First-principles data

AM05 run on hexagonal Fe3Sn, +1% uniaxial strain along [1-100] finished: calculated VBM–CBM gap = 0.00 eV